First-principles data

[HSE12] Ca1 Cu1 O2 (Cmmm, #65), at 12 GPa (remark: doubtful): calculated VBM–CBM gap = 0.25 eV [measured: Ca1 Cu1 O2 (P4/mmm) at ambient pressure: band gap 1.5 eV]